Relaxed structures from a DFT study of Sc on Ga's site in GaAlSb2 (P-4m2)

They can include metastable forms and reference structures, such as a clean host or a free molecule. Learned potentials proposed many of the starting structures, and made any amorphous part.

A periodic cell (Al12Ga11Sb24Sc), relaxed in r2SCAN+rVV10 with forces of up to 0.14 eV/Å left:
48
Lattice="-4.3383 -8.6766 -6.1288 4.3383 -8.6766 6.1288 -8.6766 4.3383 6.1288" pbc="T T T"
Sc -4.335 -8.657 -6.088
Al -2.157 -10.876 -3.041
Al -6.528 -6.479 -3.035
Al -2.148 -6.462 -3.03
Sb -2.159 -8.67 -1.552
Sb -2.172 -13.045 -1.521
Sb -6.493 -8.676 -1.534
Sb -6.496 -4.322 -1.5
Sb -2.152 -4.302 -1.5
Ga -8.664 -8.681 -0.009
Ga -4.316 -8.667 -0.02
Ga -8.65 -4.33 0.019
Ga -4.322 -4.337 0.01
Sb -4.321 -10.832 1.49
Sb -0.02 -10.833 1.489
Sb -8.68 -6.516 1.518
Sb -4.339 -6.512 1.516
Sb -0.014 -6.52 1.5
Sb -8.684 -2.156 1.526
Sb -4.332 -2.169 1.523
Sb 0.006 -15.04 1.617
Sb -0.002 -2.288 1.598
Al 2.141 -10.864 3.026
Al -6.482 -10.839 3.027
Al -2.172 -10.851 3.06
Al -6.509 -6.51 3.06
Al -2.174 -6.507 3.062
Al -6.505 -2.167 3.058
Al -2.185 -2.199 3.099
Sb -6.413 -13.013 4.535
Sb 2.081 -8.693 4.532
Sb -6.511 -8.686 4.586
Sb -2.196 -8.682 4.589
Sb -2.197 -4.361 4.627
Sb -6.508 -4.338 4.593
Sb -6.491 0.003 4.59
Ga -4.352 -8.676 6.12
Ga -0.033 -8.694 6.108
Ga -8.681 -8.65 6.103
Ga -4.357 -4.355 6.146
Ga -8.678 -4.332 6.109
Ga -0.007 -4.339 6.124
Ga -8.657 -0.025 6.113
Sb 0.013 -6.524 7.622
Sb -4.339 -2.173 7.645
Sb -4.342 -6.524 7.657
Al -2.144 -6.517 9.164
Al -6.527 -2.17 9.164

A periodic cell (Al12Ga11Sb24Sc, charge -2), relaxed in r2SCAN+rVV10:
48
Lattice="-4.3383 -8.6766 -6.1288 4.3383 -8.6766 6.1288 -8.6766 4.3383 6.1288" pbc="T T T"
Al -2.168 -10.88 -3.013
Al -6.519 -6.503 -3.017
Al -2.145 -6.473 -3.012
Sb -2.133 -13.074 -1.541
Sb -6.509 -8.688 -1.504
Sb -2.143 -8.674 -1.538
Sb -6.439 -4.321 -1.506
Sb -2.084 -4.299 -1.528
Ga -4.31 -13.023 -0.018
Ga -8.661 -8.701 0.034
Ga -4.311 -8.664 -0.018
Ga -0.025 -8.703 0.029
Ga -8.606 -4.334 0.004
Ga -4.247 -4.35 0.017
Ga 0.009 -13.166 0.076
Sb -0.055 -10.909 1.425
Sb -0.05 -6.5 1.423
Sb -4.314 -10.822 1.469
Sb -8.697 -6.517 1.525
Sb -4.36 -6.53 1.528
Sb -8.686 -2.164 1.523
Sb -4.346 -2.185 1.541
Sb 0.003 -15.293 1.647
Sb 0.009 -2.092 1.607
Al 2.084 -10.902 2.98
Al -6.465 -10.82 3.008
Al -2.165 -6.536 3.047
Al 2.071 -6.511 3.004
Al -2.163 -10.848 3.054
Al -6.535 -6.537 3.082
Al -6.524 -2.167 3.085
Al -2.166 -2.183 3.094
Sb 1.948 -8.718 4.436
Sb -6.318 -13.017 4.458
Sb -6.53 -8.707 4.6
Sb -2.208 -8.691 4.6
Sb -6.532 -4.352 4.607
Sb -2.175 -4.37 4.592
Sb -6.476 0.004 4.603
Ga -4.361 -8.678 6.125
Ga -0.058 -8.714 6.137
Ga -4.338 -4.363 6.125
Ga -8.613 0.095 6.202
Sb 0.029 -6.538 7.61
Sb -4.353 -6.518 7.657
Sb -4.363 -2.206 7.662
Al -2.125 -6.545 9.149
Sc -4.36 -4.336 12.071

A periodic cell (Al12Ga11Sb24Sc, charge -1, atomic moments summing to 0.5 μB), relaxed in r2SCAN+rVV10:
48
Lattice="-4.3383 -8.6766 -6.1288 4.3383 -8.6766 6.1288 -8.6766 4.3383 6.1288" pbc="T T T"
Al -2.161 -10.882 -3.034
Al -6.508 -6.495 -3.034
Al -2.148 -6.469 -3.027
Sb -2.154 -8.675 -1.552
Sb -2.16 -13.062 -1.538
Sb -6.5 -8.688 -1.527
Sb -6.463 -4.328 -1.505
Sb -2.124 -4.308 -1.514
Ga -0.014 -13.069 0.022
Ga -8.658 -8.699 0.015
Ga -4.316 -8.673 -0.024
Ga -0.015 -8.694 -0.008
Ga -8.62 -4.336 0.008
Ga -4.289 -4.346 0.014
Sb -0.032 -10.869 1.46
Sb -4.313 -10.84 1.473
Sb -8.681 -6.52 1.521
Sb -4.344 -6.526 1.52
Sb -0.032 -6.522 1.46
Sb -8.68 -2.169 1.528
Sb -4.335 -2.178 1.532
Sb 0.013 -15.151 1.622
Sb 0.008 -2.22 1.603
Al 2.116 -10.885 3.005
Al -6.463 -10.839 3.019
Al 2.11 -6.515 3.015
Al -2.166 -10.858 3.054
Al -6.517 -6.53 3.069
Al -2.168 -6.53 3.055
Al -6.508 -2.172 3.071
Al -2.167 -2.202 3.092
Sb -6.345 -13.024 4.488
Sb 1.994 -8.707 4.471
Sb -6.531 -8.701 4.593
Sb -2.216 -8.696 4.594
Sb -6.518 -4.352 4.597
Sb -2.194 -4.373 4.609
Sb -6.483 -0.005 4.602
Ga -4.369 -8.687 6.124
Ga -0.057 -8.708 6.115
Ga -4.352 -4.362 6.139
Ga 0.003 -4.357 6.11
Ga -8.643 0.019 6.155
Sb 0.026 -6.54 7.62
Sb -4.345 -6.527 7.657
Sb -4.344 -2.195 7.66
Al -2.128 -6.539 9.157
Sc -4.35 -4.34 12.175

A periodic cell (Al24Ga23Sb48Sc), relaxed in r2SCAN+rVV10:
96
Lattice="8.6766 0 -12.2576 4.3383 13.0149 -6.1288 8.6766 4.3383 12.2576" pbc="T T T"
Al 10.844 6.507 -15.321
Al 10.832 10.819 -15.294
Sb 10.841 8.658 -13.761
Sb 10.855 13.016 -13.789
Sb 15.178 13.011 -13.797
Ga 8.679 4.401 -12.255
Ga 8.677 8.681 -12.256
Ga 13.02 13.012 -12.26
Sc 8.674 0.008 -12.248
Ga 13.018 8.674 -12.247
Sb 8.693 10.846 -10.753
Sb 17.338 15.166 -10.757
Sb 8.679 6.542 -10.72
Sb 13.019 6.503 -10.729
Sb 13.02 10.847 -10.733
Sb 8.683 2.31 -10.646
Al 6.494 2.198 -9.165
Al 10.866 2.204 -9.157
Al 6.506 6.512 -9.192
Al 10.853 6.518 -9.187
Al 6.533 10.838 -9.217
Al 15.192 10.848 -9.196
Al 10.85 10.855 -9.196
Al 15.184 15.181 -9.193
Sb 6.515 8.68 -7.654
Sb 10.842 8.691 -7.657
Sb 15.19 8.682 -7.654
Sb 6.638 13.019 -7.721
Sb 10.885 13.021 -7.652
Sb 15.201 13.013 -7.651
Sb 6.504 4.36 -7.634
Sb 10.865 4.365 -7.624
Ga 4.349 0.001 -6.137
Ga 4.341 4.336 -6.128
Ga 8.681 4.341 -6.12
Ga 13.029 4.351 -6.109
Ga 4.347 8.621 -6.131
Ga 8.681 8.679 -6.126
Ga 13.013 8.693 -6.146
Ga 8.738 13.019 -6.117
Ga 13.04 13.021 -6.126
Ga 17.364 13.013 -6.128
Sb 4.359 2.174 -4.624
Sb 8.68 2.166 -4.608
Sb 4.339 6.479 -4.596
Sb 8.676 6.512 -4.602
Sb 13.003 6.537 -4.617
Sb 8.681 10.844 -4.6
Sb 17.354 10.844 -4.607
Sb 13.018 10.85 -4.61
Sb 13.015 15.186 -4.6
Sb 17.355 15.181 -4.605
Sb 4.339 10.715 -4.528
Al 2.197 2.182 -3.09
Al 6.514 2.174 -3.064
Al 6.51 6.509 -3.057
Al 10.844 6.517 -3.06
Al 15.164 6.527 -3.086
Al 10.852 10.843 -3.063
Al 15.184 10.845 -3.066
Al 15.186 15.183 -3.063
Al 6.522 10.814 -3.039
Sb 15.056 4.336 -1.604
Sb 2.166 4.338 -1.525
Sb 6.495 4.339 -1.521
Sb 10.805 4.34 -1.529
Sb 6.525 8.66 -1.493
Sb 10.848 8.679 -1.513
Sb 15.189 8.68 -1.52
Sb 10.847 13.012 -1.525
Sb 15.186 13.013 -1.523
Ga 4.332 4.338 0.002
Ga 8.654 4.336 0.005
Ga 12.956 4.334 -0.004
Ga 8.687 8.663 0.022
Ga 13.02 8.675 0.004
Ga 8.666 13.005 -0.02
Ga 13.016 13.015 -0.001
Sb 4.342 2.175 1.532
Sb 8.682 6.495 1.538
Sb 13.016 6.502 1.524
Sb 8.682 10.847 1.519
Sb 13.015 10.847 1.523
Sb 13.017 15.182 1.525
Al 10.822 15.165 3.035
Al 6.509 2.172 3.073
Al 6.51 6.509 3.072
Al 10.853 6.505 3.07
Al 10.847 10.846 3.065
Sb 6.513 4.342 4.613
Sb 10.853 4.337 4.606
Sb 10.849 8.678 4.607
Sb 10.854 13.013 4.606
Ga 8.685 4.336 6.13
Ga 8.68 8.672 6.13
Sb 8.679 6.504 7.656

A periodic cell (Al12Ga11Sb24Sc), relaxed in HSE06:
48
Lattice="-4.3383 -8.6766 -6.1288 4.3383 -8.6766 6.1288 -8.6766 4.3383 6.1288" pbc="T T T"
Sc -4.335 -8.664 -6.094
Al -2.149 -10.873 -3.037
Al -6.527 -6.478 -3.031
Al -2.143 -6.465 -3.029
Sb -2.162 -8.67 -1.552
Sb -2.172 -13.041 -1.526
Sb -6.496 -8.676 -1.537
Sb -6.497 -4.318 -1.506
Sb -2.153 -4.307 -1.508
Ga -8.666 -8.682 -0.005
Ga -4.321 -8.666 -0.018
Ga -8.646 -4.33 0.02
Ga -4.324 -4.335 0.01
Sb -4.319 -10.836 1.493
Sb -0.015 -10.833 1.495
Sb -8.675 -6.516 1.523
Sb -4.336 -6.509 1.519
Sb -0.013 -6.519 1.5
Sb -8.679 -2.157 1.53
Sb -4.335 -2.168 1.527
Sb 0.008 -15.037 1.63
Sb 0.001 -2.3 1.621
Al 2.143 -10.864 3.027
Al -6.48 -10.833 3.024
Al -2.17 -10.85 3.056
Al -6.505 -6.509 3.059
Al -2.172 -6.51 3.059
Al -6.504 -2.169 3.061
Al -2.189 -2.2 3.101
Sb -6.392 -13.014 4.512
Sb 2.06 -8.686 4.512
Sb -6.515 -8.682 4.584
Sb -2.199 -8.683 4.585
Sb -2.195 -4.364 4.619
Sb -6.509 -4.34 4.59
Sb -6.494 -0.001 4.589
Ga -4.355 -8.677 6.121
Ga -0.041 -8.689 6.112
Ga -8.685 -8.648 6.108
Ga -4.357 -4.353 6.143
Ga -8.68 -4.334 6.113
Ga -0.008 -4.342 6.124
Ga -8.66 -0.024 6.116
Sb 0.015 -6.522 7.63
Sb -4.339 -2.174 7.648
Sb -4.343 -6.522 7.657
Al -2.144 -6.525 9.161
Al -6.53 -2.163 9.158

A periodic cell (Al12Ga11Sb24Sc, charge -1, net moment 1 μB), relaxed in HSE06:
48
Lattice="-4.3383 -8.6766 -6.1288 4.3383 -8.6766 6.1288 -8.6766 4.3383 6.1288" pbc="T T T"
Al -2.165 -10.889 -3.037
Al -6.504 -6.494 -3.042
Al -2.153 -6.466 -3.028
Sb -2.156 -8.678 -1.566
Sb -2.156 -13.062 -1.533
Sb -6.495 -8.686 -1.535
Sb -6.476 -4.332 -1.509
Sb -2.117 -4.308 -1.515
Ga -0.017 -13.066 0.031
Ga -4.311 -8.671 -0.027
Ga -0.017 -8.69 -0.011
Ga -8.629 -4.338 0.007
Ga -4.294 -4.342 -0.001
Sb -0.028 -10.862 1.464
Sb -4.314 -10.841 1.48
Sb -8.68 -6.524 1.527
Sb -4.343 -6.516 1.519
Sb -0.025 -6.525 1.472
Sb -8.683 -2.167 1.531
Sb -4.329 -2.185 1.536
Sb 0.016 -15.152 1.623
Sb 0.008 -2.221 1.607
Al 2.117 -10.882 3.012
Al -6.468 -10.845 3.023
Al 2.117 -6.516 3.021
Al -2.163 -10.858 3.055
Al -6.514 -6.527 3.069
Al -2.169 -6.53 3.056
Al -6.507 -2.173 3.067
Al -2.16 -2.204 3.092
Sb -6.352 -13.022 4.489
Sb 2.006 -8.706 4.463
Sb -6.538 -8.702 4.59
Sb -2.213 -8.695 4.595
Sb -2.2 -4.375 4.609
Sb -6.514 -4.35 4.594
Sb -6.497 -0.006 4.597
Ga -4.373 -8.684 6.122
Ga -0.042 -8.712 6.106
Ga -4.355 -4.37 6.146
Ga 0 -4.357 6.11
Ga -4.324 -0.019 6.131
Ga -8.65 0.017 6.165
Sb 0.025 -6.542 7.618
Sb -4.342 -6.535 7.671
Sb -4.345 -2.189 7.658
Al -2.124 -6.533 9.163
Sc -4.352 -4.342 12.18

A periodic cell (Al12Ga11Sb24Sc, charge -2), relaxed in HSE06:
48
Lattice="-4.3383 -8.6766 -6.1288 4.3383 -8.6766 6.1288 -8.6766 4.3383 6.1288" pbc="T T T"
Al -2.171 -10.882 -3.017
Al -6.51 -6.506 -3.03
Al -2.148 -6.471 -3.014
Sb -2.158 -8.675 -1.552
Sb -2.125 -13.069 -1.539
Sb -6.499 -8.683 -1.514
Sb -6.459 -4.325 -1.515
Sb -2.083 -4.302 -1.524
Ga -8.659 -8.702 0.027
Ga -4.311 -8.663 -0.012
Ga -0.033 -8.696 0.014
Ga -8.623 -4.339 0.002
Ga -4.26 -4.345 0.006
Ga 0.013 -13.152 0.077
Sb -0.046 -10.891 1.432
Sb -0.042 -6.506 1.434
Sb -4.312 -10.832 1.475
Sb -8.696 -6.523 1.529
Sb -4.358 -6.52 1.531
Sb -8.689 -2.168 1.527
Sb -4.34 -2.188 1.547
Sb 0.011 -15.29 1.641
Sb 0.008 -2.092 1.61
Al 2.092 -10.903 2.99
Al -6.467 -10.823 3.01
Al -2.164 -6.541 3.047
Al 2.081 -6.508 3.012
Al -2.158 -10.845 3.054
Al -6.533 -6.538 3.08
Al -6.522 -2.167 3.081
Al -2.16 -2.181 3.093
Sb 1.967 -8.717 4.432
Sb -6.34 -13.018 4.457
Sb -6.527 -8.707 4.594
Sb -2.2 -8.692 4.604
Sb -6.532 -4.352 4.599
Sb -2.187 -4.375 4.586
Sb -6.48 0.001 4.599
Ga -4.361 -8.678 6.13
Ga -0.041 -8.716 6.135
Ga -4.346 -4.363 6.128
Ga 0.024 -4.352 6.103
Ga -8.614 0.092 6.205
Sb 0.025 -6.538 7.615
Sb -4.351 -6.517 7.665
Sb -4.363 -2.203 7.667
Al -2.127 -6.545 9.154
Sc -4.364 -4.342 12.089

A periodic cell (Al12Ga11Sb24Sc), relaxed in DD-RSH-CAM:
48
Lattice="-4.3383 -8.6766 -6.1288 4.3383 -8.6766 6.1288 -8.6766 4.3383 6.1288" pbc="T T T"
Sc -4.335 -8.659 -6.084
Al -2.155 -10.876 -3.04
Al -6.526 -6.479 -3.034
Al -2.148 -6.463 -3.032
Sb -2.157 -8.668 -1.567
Sb -2.175 -13.047 -1.537
Sb -6.496 -8.678 -1.55
Sb -6.494 -4.321 -1.514
Sb -2.155 -4.304 -1.515
Ga -8.664 -8.684 -0.005
Ga -4.318 -8.664 -0.022
Ga -8.651 -4.328 0.017
Ga -4.322 -4.339 0.014
Sb -4.322 -10.83 1.502
Sb -0.017 -10.835 1.506
Sb -8.681 -6.514 1.53
Sb -4.337 -6.514 1.533
Sb -0.015 -6.518 1.512
Sb -8.681 -2.158 1.543
Sb -4.333 -2.166 1.535
Sb 0.005 -15.038 1.63
Sb 0.001 -2.291 1.615
Al 2.143 -10.863 3.027
Al -6.48 -10.839 3.029
Al -2.173 -10.852 3.058
Al -6.51 -6.51 3.057
Al -2.172 -6.507 3.064
Al -6.503 -2.167 3.059
Al -2.185 -2.2 3.096
Sb -6.416 -13.015 4.52
Sb 2.083 -8.692 4.517
Sb -6.509 -8.684 4.572
Sb -2.199 -8.683 4.574
Sb -2.195 -4.359 4.613
Sb -6.511 -4.34 4.577
Sb -6.489 0.005 4.576
Ga -4.352 -8.677 6.124
Ga -0.034 -8.691 6.106
Ga -8.683 -8.647 6.101
Ga -4.359 -4.353 6.144
Ga -8.679 -4.334 6.113
Ga -0.007 -4.341 6.128
Ga -8.658 -0.023 6.111
Sb 0.015 -6.527 7.639
Sb -4.343 -6.521 7.67
Sb -4.336 -2.175 7.662
Al -2.144 -6.518 9.162
Al -6.527 -2.17 9.161

A periodic cell (Al12Ga11Sb24Sc, charge -1, net moment 1 μB), relaxed in DD-RSH-CAM:
48
Lattice="-4.3383 -8.6766 -6.1288 4.3383 -8.6766 6.1288 -8.6766 4.3383 6.1288" pbc="T T T"
Al -2.165 -10.887 -3.036
Al -6.505 -6.496 -3.041
Al -2.153 -6.467 -3.028
Sb -2.159 -8.678 -1.572
Sb -2.155 -13.061 -1.538
Sb -6.493 -8.686 -1.541
Sb -6.479 -4.331 -1.516
Sb -2.117 -4.307 -1.52
Ga -0.013 -13.073 0.029
Ga -4.311 -8.67 -0.025
Ga -0.018 -8.69 -0.013
Ga -8.635 -4.338 0.009
Ga -4.295 -4.344 0.001
Sb -0.029 -10.865 1.468
Sb -4.315 -10.84 1.486
Sb -8.683 -6.524 1.531
Sb -4.345 -6.518 1.527
Sb -0.027 -6.523 1.475
Sb -8.683 -2.167 1.537
Sb -4.33 -2.187 1.543
Sb 0.015 -15.167 1.624
Sb 0.008 -2.206 1.606
Al 2.118 -10.884 3.011
Al -6.47 -10.842 3.023
Al 2.118 -6.514 3.02
Al -2.164 -10.856 3.055
Al -6.516 -6.528 3.069
Al -2.169 -6.532 3.055
Al -6.508 -2.172 3.068
Al -2.16 -2.201 3.091
Sb -6.367 -13.023 4.487
Sb 2.019 -8.706 4.462
Sb -6.533 -8.701 4.585
Sb -2.207 -8.695 4.59
Sb -2.2 -4.376 4.6
Sb -6.516 -4.35 4.587
Sb -6.492 -0.006 4.592
Ga -4.369 -8.684 6.125
Ga -0.036 -8.712 6.112
Ga -4.355 -4.369 6.143
Ga -0.001 -4.356 6.11
Ga -4.321 -0.021 6.134
Ga -8.645 0.023 6.163
Sb 0.025 -6.54 7.625
Sb -4.342 -6.532 7.676
Sb -4.346 -2.192 7.664
Al -2.127 -6.536 9.163
Sc -4.352 -4.342 12.179

A periodic cell (Al12Ga11Sb24Sc, charge -2), relaxed in DD-RSH-CAM:
48
Lattice="-4.3383 -8.6766 -6.1288 4.3383 -8.6766 6.1288 -8.6766 4.3383 6.1288" pbc="T T T"
Al -2.17 -10.884 -3.015
Al -6.512 -6.505 -3.028
Al -2.147 -6.469 -3.013
Sb -2.161 -8.675 -1.562
Sb -2.125 -13.071 -1.542
Sb -6.499 -8.683 -1.522
Sb -6.459 -4.323 -1.521
Sb -2.083 -4.3 -1.526
Ga -8.655 -8.703 0.03
Ga -4.313 -8.661 -0.013
Ga -0.035 -8.696 0.011
Ga -8.627 -4.339 0.002
Ga -4.261 -4.346 0.01
Ga 0.017 -13.153 0.073
Sb -0.048 -10.892 1.437
Sb -0.043 -6.506 1.439
Sb -4.314 -10.829 1.48
Sb -8.698 -6.522 1.533
Sb -4.36 -6.522 1.539
Sb -8.689 -2.169 1.533
Sb 0.011 -15.291 1.642
Sb -4.341 -2.188 1.554
Sb 0.008 -2.091 1.611
Al 2.094 -10.904 2.99
Al -6.47 -10.821 3.011
Al -2.165 -6.542 3.048
Al 2.082 -6.506 3.012
Al -2.161 -10.844 3.055
Al -6.536 -6.539 3.081
Al -6.523 -2.166 3.083
Al -2.161 -2.182 3.094
Sb 1.977 -8.718 4.43
Sb -6.351 -13.017 4.454
Sb -6.523 -8.707 4.59
Sb -2.197 -8.692 4.597
Sb -6.534 -4.352 4.591
Sb -2.185 -4.376 4.579
Sb -6.475 0.001 4.593
Ga -4.357 -8.678 6.133
Ga -0.038 -8.718 6.137
Ga -4.347 -4.363 6.125
Ga 0.024 -4.351 6.106
Ga -8.609 0.092 6.201
Sb 0.025 -6.538 7.621
Sb -4.351 -6.515 7.67
Sb -4.364 -2.205 7.672
Al -2.129 -6.547 9.154
Sc -4.363 -4.342 12.085
